Calculated properties

Nb5InC2 (space group Immm) / DFT (r2SCAN) / net magnetization 0.00 μB/atom
MgTiN2 (space group R-3m) / r2SCAN (on a learned potential's structures, which DFT didn't relax again where its forces were small, with any size correction from that potential's own relaxations) (remark: here with no correction for the supercell's size) / Em (Cu_i, lowest-barrier path) 0.955 eV
YCrB2O6 (space group R-3, no. 148) / hybrid DFT (HSE06) (remark: the magnetic order is undecided) / maximum local magnetic moment 2.49 μ_B / spontaneous magnetization 0.00 T / magnetic energy difference ΔE = E_other − EFM (lowest-energy other order) 0.0 meV per magnetic atom
La4GeSe3 (space group I4/mmm) / DFT-PBEsol / G 39 GPa / Young's modulus 99 GPa
SnBa2Te3 (space group P-3m1, no. 164), neutral tin monovacancy, Sn-rich chemical potentials / r2SCAN+rVV10 / E_f 2.33 eV
Cs2TlInI6 (space group Fm-3m) / hybrid DFT (HSE06) / computed Eg^dir 2.08 eV
RuZr7Sr8O24(02-1) surface (space group P-1, no. 2) / DFT (r2SCAN) / γ_surf 1.26 J/m2
Ga2InN3 (space group Cmc2_1, no. 36) / hybrid DFT (HSE06) / enthalpy of formation -0.34 eV/atom